{"formula": "low-cristobalite SiO2(101) (single-silanol coverage: 4.9 nm⁻²)", "case": "band of the Si-O stretch of O bonded to Hf and Si (mixed with the Hf-O stretch of O bonded to Hf and Si; one mode per cell) at the reacting site after the step O-Hf(OMe)3* + H2O → O-Hf(OH)(OMe)2* + MeOH (earlier: Hf(OMe)4 monomer binds at O-H and loses OMe as MeOH), computational cell 1.6 nm² in area", "xc": "rev-vdW-DF2", "remark": "not checked against measurements; the product may have lower forms", "IR intensity per cell with the field normal to the surface [km/mol]": 370}